Si5Sn (#156) by PBEsol → modulus of rigidity (Hill average) 44.49 GPa, VRH-averaged elastic modulus E 112.3 GPa, C11 138.2 GPa, C12 53.14 GPa, C13 40.69 GPa, C33 164.8 GPa
CaPb2Br2Cl4 (#8) by vdW-DF-C09 → modulus of rigidity (Hill average) 9.44 GPa, VRH-averaged elastic modulus E 25.44 GPa, ω_max(Γ) of the simulation cell 256.5 1/cm, Poisson's ratio (Voigt–Reuss–Hill average) 0.347, polycrystalline longitudinal elastic wave velocity v_l 2.895 km s⁻¹, transverse sound velocity v_t of the polycrystalline aggregate 1.401 km s⁻¹
La3ScSe4O4 (C2) by PBEsol → modulus of rigidity (Hill average) 36.73 GPa, VRH-averaged elastic modulus E 97.30 GPa, ω_max(Γ) of the simulation cell 514.1 1/cm, Poisson's ratio (Voigt–Reuss–Hill average) 0.325, polycrystalline longitudinal elastic wave velocity v_l 4.807 km s⁻¹, transverse sound velocity v_t of the polycrystalline aggregate 2.450 km s⁻¹
Ac4Se3SBr4 (#121) by PET-OMat-S (machine-learned potential) → modulus of rigidity (Hill average) 10.32 GPa, VRH-averaged elastic modulus E 28.61 GPa, ω_max(Γ) of the simulation cell 219.6 1/cm, energy of mixing ΔE_mix (reference states: AcSBr and AcSeBr, both in space group P4/nmm) 3.976 meV per atom, Poisson's ratio (Voigt–Reuss–Hill average) 0.387, polycrystalline longitudinal elastic wave velocity v_l 3.032 km s⁻¹
LuGeS (#129) by PET-MAD-S 1.6 (machine-learned potential) → modulus of rigidity (Hill average) 62.44 GPa, VRH-averaged elastic modulus E 151.8 GPa, C11 187.0 GPa, C12 46.22 GPa, C13 41.68 GPa, C33 168.2 GPa
MgCdZnO3 (#8) by PBEsol → modulus of rigidity (Hill average) 32.25 GPa, VRH-averaged elastic modulus E 88.88 GPa, Poisson's ratio (Voigt–Reuss–Hill average) 0.378, polycrystalline longitudinal elastic wave velocity v_l 5.571 km s⁻¹, transverse sound velocity v_t of the polycrystalline aggregate 2.469 km s⁻¹
MgIn5O8 (F-43m) by MACE-MPA-0 (machine-learned potential) → modulus of rigidity (Hill average) 46.48 GPa, VRH-averaged elastic modulus E 121.7 GPa, C11 158.6 GPa, C12 80.53 GPa, C44 52.22 GPa, ω_max(Γ) of the simulation cell 499.9 1/cm
BeZnSi2As4 (#121) by PET-OMAD-S (machine-learned potential) → modulus of rigidity (Hill average) 46.11 GPa, VRH-averaged elastic modulus E 114.7 GPa, C11 116.7 GPa, C12 53.17 GPa, C13 54.18 GPa, C33 115.1 GPa